According to HSE06, Tl2YSbS4 (P2/c) has a calculated band gap E_g of 1.42 eV.